First-principles data

We ran DFT (PBE) on SSe₂Sn₃ (space group Immm) and found that its heat of formation is -0.4 eV per atom.
We ran HSEsol on F₄LiSc (space group R3̄m) (+1.5% shear strain between [0001] and [1-100]) and found that its calculated smallest direct gap is 8.283 eV.
We ran DFT (PBE) on a two-dimensional crystal of GeSe₄Sn and found that its ionization potential (IP) is 5.8 eV.
When MoS₂Te₂W (space group P6̄m2) is calculated with DFT (r2SCAN) (remark: doubtful: it includes the strain energy of another functional's geometry), the heat of formation is -0.5 eV per atom.
We ran DFT (PBEsol) on CuAu-ordered Ga2SbAs (space group P-4m2) and found that its volume is 26 Å³/atom.
We ran DFT-LDA on body-centered cubic Nb and found that its average DOS within approximately ±0.2 eV of the Fermi level is 1.451 states/eV per atom and its avg. Fermi velocity vF is 5.832 10⁵ m/s.
We ran DFT (PBE) on NbO₅Ta (space group I4mm) and found that its cell length a is 5.280 Å, its unit cell dimension c is 9.637 Å, its density is 4.374 g/cm³, its average nearest-neighbor distance is 1.916 Å, its shortest O nearest-neighbour distance is 1.894 Å and its maximum first-shell O–neighbour separation r_max is 1.941 Å.
When AlGa (space group R3̄m) is calculated with rSCAN, the average DOS within approximately ±0.2 eV of the Fermi level is 0.376 states/eV per atom and the avg. Fermi velocity vF is 15.10 10⁵ m/s.
When alpha-GaLiO₂ is calculated with DFT (PBEsol) (remark: doubtful), the hole eff. mass (directional harmonic avg.) is 1.504 m0.
We ran DFT (PBE) on BiNbSe₄ (space group Cmmm) and found that its heat of formation is -0.3 eV per atom.
We ran DFT (PBE) on Ga₄O₈Sn (space group C2/m) and found that its volume is 12 Å³/atom.
We ran PBEsol+D3 on CLi (space group Immm) (+2% biaxial strain in the (001) plane, other dimensions held) and found that its calculated smallest direct gap is 3.671 eV.
When BaHfNCl (space group R3m) is calculated with DFT (PBEsol), the volume is 19 Å³/atom.
When BaSnO2S (space group P4/mmm) (at 3 GPa) is calculated with DFT (PBE), the calculated VBM–CBM gap is 0.0 eV.
We ran DFT (r2SCAN) on Al₄As₃In₂N₃ (space group Cm) and found that its average DOS within approximately ±0.4 eV of the Fermi level is 0.032 states/eV per atom.
When HgMg₇Se₆Te₂ (space group Amm2) is calculated with PBE0@PBE, the calculated VBM–CBM gap is 3.0 eV.
When AuAgIn (space group F-43m) is calculated with PET-OMAD-S (machine-learned potential), the volume is 22 Å³/atom.
We ran DFT-LDA on TiAl2 (space group Cmmm) (+1.5% biaxial strain in the (001) plane, other dimensions held) and found that its average DOS within approximately ±0.2 eV of the Fermi level is 0.450 states/eV per atom, its strain-induced change in total energy is 5.413 meV per atom and its avg. in-plane stress (+ = tension) is 4.053 GPa.
We ran DFT-LDA on Cd₂Cl₆Zn (space group C2/m) and found that its volume is 22 Å³/atom.
When C₅GePb₆ (space group R3) is calculated with PET-MAD-S 1.6 (machine-learned potential), the heat of formation is 1.3 eV per atom.
We ran DFT (PBEsol) on S₄TeZn₅ (space group R3m) and found that its volume is 21 Å³/atom.
When Cl₂HNaZn (space group Pmmm) (at 10 GPa) is calculated with DFT (PBE), the maximum first-shell Zn–neighbour separation r_max is 1.638 Å and the volume change is -15.94 %.
We ran DFT (PBEsol) on Al₂AsP (space group R3m) (+2.4% shear strain between [0001] and [1-100]) (remark: without LO-TO splitting) and found that its highest Γ-point phonon frequency is 416 cm⁻¹.
When δ-NW is calculated with AM05, the average DOS within approximately ±0.2 eV of the Fermi level is 0.488 states/eV per atom, the avg. Fermi velocity vF is 7.335 10⁵ m/s, the Hill shear modulus is 187.3 GPa, the E_Hill is 488.3 GPa, the second-order elastic constant C11 is 701.5 GPa and the second-order elastic constant C12 is 213.2 GPa. As measured, NW (phase not stated) has a Young's modulus of 390 GPa (single crystal).